DFT results

Crystal; Symmetry; Theory; Remark; Result
In₃AlSb₃As; R3m; PBEsol; doubtful: the gap is so narrow that the bands may be crossed or inverted; calculated smallest direct gap 0.074 eV
Mn3TeO6; R-3; LDA+U; not the ground state; net magnetic moment 1.50 μB per atom